compound, space group, case, method, remark, total magnetic moment per atom [μB/atom]
wurtzite manganese telluride, -, -, DFT-PBEsol, not the ground state, 2.46
Zr6Cr3NiIr2, "Cmmm, no. 65", -, r2SCAN+rVV10, -, 0.29
manganese(II) oxide, "R3m, no. 160", same cell size and shape as CoO, DFT-PBEsol, -, 0.00
Sc2CrAuC, "P4/mmm, no. 123", P = 4 GPa, DFT-HSE06, -, 0.52